dimolybdenum carbide (Mo2C) (space group #60), decohesion between adjacent (100) planes, ζ-Fe2N structure, a < c < b, split atomic plane distributed over both halves, C outermost on each face
functional: r2SCAN+rVV10 on r2SCAN geometries
remark: not checked against measurements
work of cleavage into two relaxed (1×1) surfaces: 6.91 J/m^2

copper (Cu) (space group #225), decohesion at a (111) layer of sulfur atoms substituting for copper, 6.03 S atoms/nm² (1 per 3 primitive surface cells), charge-neutral supercell, cleaved between atomic layers 2.06 Å apart
functional: PBEsol on rescaled r2SCAN geometries
remark: not checked against measurements
relaxed cleavage energy (sum over both faces): 1.991 J/m^2

disilicon dinitride oxide (Si2N2O) (space group #36), decohesion between adjacent (100) planes, sinoite structure, axes c < b < a, a cut that shares one atomic plane's atoms between the two sides, with O outermost on both sides, reconstructed in a cell of 7.33 × 7.33 Å at 97°
functional: r2SCAN+rVV10 on r2SCAN geometries
remark: not checked against measurements; may depend on the slab's thickness; the clean faces are a reconstruction, which may need heat to form; the slab may have begun to change phase, so it may depend on the thickness
work of cleavage into two relaxed surfaces with the energetically most favourable structure found at the r2SCAN level: 4.55 J/m^2

Mg (space group P63/mmc), cleavage on the (10-11) plane, cut between atomic planes 2.02 Å apart
functional: PBEsol on rescaled r2SCAN geometries
remark: not checked against measurements
work of cleavage into two relaxed (1×1) surfaces: 1.432 J/m^2
unrelaxed work of separation (both surfaces combined): 1.438 J/m^2
peak cohesive stress in unrelaxed cleavage, approximated by the stress at r2SCAN's peak-stress opening: 7.63 GPa